DFT results

gaseous SiF(NMe2)3, name: tris(dimethylamino)fluorosilane | ωB97X-D3(BJ) | Si-F distance: 1.614 Å | Si-N distance (center to ligand): 1.702 Å | F-Si-N angle: 107 degrees | N-Si-N angle: 112 degrees
InGaZnO4 with an amorphous structure, Ga atom (neighbours O at 1.78, 1.85 and 1.87 Å; H at 1.63 Å; nearest metal Zn at 2.87 Å; 1.63 Å from the defect) at an O vacancy holding one H (charge +1; as H on metal; the missing O was bonded to 2 In, 1 Ga and 1 Zn; nearest metals Ga at 1.7 Å, In at 2.4 Å, Zn at 2.6 Å, In at 2.8 Å and Zn at 3.2 Å) | r2SCAN ΔSCF (remark: not checked against measurements; a learned potential made the glass; without the cell's charged background, about 0.2 eV higher per unit of positive charge) | core-level Ga 2p binding-energy shift (relative to its element's mean in the defect-free film): 0.16 eV
the fifth transition state in the aqueous cleavage of the Si-N bond of Si(NH2)F2-N(SiH3)2 (a cluster model of silicon nitride) by H3PO4, 3 further explicit waters, etchant at 1 mol/L, associative path; at this point: H transfer | ωB97M-V/SMD//B3LYP-D4 | Si-N Wiberg bond order (bond to the leaving group): 0.45 | intrinsic atomic orbital charge on the central Si: 1.87 e | intrinsic atomic orbital charge on the leaving N: -1.07 e
tBuNH2 adsorbed on bare NiAl(110), molecular adsorption, coverage 1.08 nm⁻² | r2SCAN+rVV10 | deformation energy of the surface: 0.13 eV | deformation energy of the adsorbate: 0.05 eV | interaction energy of the deformed adsorbate and surface: -1.40 eV | nonlocal dispersion term of the adsorption energy: -0.36 eV
amorphous In-Ga-Zn oxide (In:Ga:Zn = 1:4:1), Ga atom (bonded to 4 O; to 5 O without the defect; 3.82 Å from the defect) at an O vacancy (charge +2; the missing O was bonded to 3 Ga; nearest metals Ga at 1.8 Å, Ga at 2.1 Å, Ga at 2.3 Å, In at 2.8 Å and Ga at 3.3 Å) | LAK on r2SCAN geometries (remark: such values missed their lab check; a learned potential made the glass; includes a lasting rearrangement of the glass) | quadrupole coupling C_Q of ⁷¹Ga: -14.0 MHz
SrTiO3 in the perovskite structure with 2 La and 2 Al substituting for Sr and Ti, respectively, per 8 f.u., one quasi-random cell, stress-free, space group Amm2, pseudocubic axes a ≤ b ≤ c | LDA (remark: the same calculation in r2SCAN+rVV10 missed its lab check; functionals disagree on whether it's polar; omits the quantum motion that keeps real SrTiO3 non-polar) | soft-mode frequency along a: 79 cm-1 | soft-mode frequency along b: 103 cm-1 | soft-mode frequency along c: 103 cm-1 | soft-mode share of the ionic permittivity along a: 0.77 | soft-mode share of the ionic permittivity along b: 0.13 | soft-mode share of the ionic permittivity along c: 0.13
gas-phase dissociative ionization e⁻ + SiHEt3 → SiHEt2⁺ + C2H5 + 2 e⁻ | ωB97M-V//ωB97X-D3(BJ) (remark: not checked against measurements) | thermochemical threshold energy at 0 K: 10.12 eV
amorphous mixed oxide of indium, gallium and zinc in the atomic proportions 3:1:2, O atom (bonded to 3 In and 1 Zn at 2.05 to 2.40 Å), undefected host, quenched structure no. 2 | r2SCAN (remark: such values missed their lab check; a learned potential made the glass) | quadrupole coupling C_Q of ¹⁷O: 4.20 MHz | field-gradient asymmetry η: 0.15
F on O's site in amorphous Ga-Zn oxide (Ga:Zn = 1:1), at an O site originally bonded to Ga at 1.79 Å, Zn at 1.90 Å, Zn at 1.95 Å | r2SCAN (remark: a learned potential made the glass; not checked against measurements; one site in one model; in a larger cell the conduction band may take its electrons; includes a lasting rearrangement of the glass) | transition level below conduction band (+1/-1): -0.61 eV
gaseous tris(tert-butoxo)bismuth (Bi(OtBu)3), C atom (bonded to O and 3 C; one of 3 alike), isolated molecule | r2SCAN ΔSCF on r2SCAN+rVV10 geometries (remark: its lab check passed, but lacked some of these elements) | core-level C 1s binding energy (from the vacuum level, calibrated to one measured line): 291.64 eV | core-level C 1s binding-energy shift (relative to C bonded to 4 H in gaseous CH4): 0.80 eV | initial-state part of the C 1s shift (relative to C bonded to 4 H in gaseous CH4): 2.13 eV | final-state (screening) part of the C 1s shift (relative to C bonded to 4 H in gaseous CH4): -1.33 eV
amorphous Si3N4 with 4.3 NH2 and 4.3 NH per nm², surface N atom (bonded to 2 H and 2 Si; donating an H bond to Br; 1.0 Å below the adsorbate-free surface's top heavy atom) beside reacted HBr (split into Br (with no bond to the surface) and H (on N)), coverage 0.86 per nm² | HSE06 ΔSCF on r2SCAN+rVV10 geometries (remark: its lab check passed, but had no case like this; one small patch, and a learned potential made the glass; the surface is metastable, as it has a lower form; other products may be lower) | core-level N 1s binding energy (from the vacuum level of the adsorbate-free surface, calibrated to one measured line): 403.54 eV | core-level N 1s binding-energy shift (relative to the substrate's own line): 2.47 eV
SiMe3(NHSiMe3) adsorbed on bare monoclinic HfO2(-111), coverage 0.76 per nm², intact | HSE06-D3//r2SCAN+rVV10 (remark: not checked against measurements; at best metastable, as a reacted form is lower in r2SCAN+rVV10) | adsorption energy (negative if bound): -1.71 eV
α-Al2O3 (space group R-3c), indium incorporated on the aluminum sublattice, charge +1, spin 1/2, about C1 symmetry, nucleus: Al with 6 O at 1.82 to 1.96 Å, 1.95 Å from the atom with the most spin | r2SCAN on HSE06 geometries (remark: the isotropic part lacks core polarization) | isotropic ²⁷Al hyperfine coupling a: -9.95 MHz | axial ²⁷Al hyperfine coupling b (A∥ = a + 2b): 0.52 MHz
gaseous MoCl4(OMe), name: tetrachloro(methoxo)molybdenum | ωB97M-V//ωB97X-D3(BJ) (remark: not checked against measurements) | vertical electron affinity: 3.28 eV | adiabatic electron affinity: 3.81 eV | anion vertical detachment energy: 4.13 eV
the reaction SiH2F2* → SiH2F* + F* on Ir(111) | rev-vdW-DF2 (remark: this method missed its lab check; it probably has a faster way to split; only an estimate, as no saddle converged; a reactant or product has no intact minimum) | energy of the transition state relative to the gas-phase reactant: -0.10 eV
free pair of neutral boron and neon atoms, lowest state found, referenced to the free atoms | scalar-relativistic MP2 (remark: not checked against measurements; less sure, as one determinant describes the pair poorly) | interaction energy (0.35 Å apart): 410.3 eV